r²SCAN predicts that L12-ordered CoPd3(211) surface has a work function of 4.7 eV.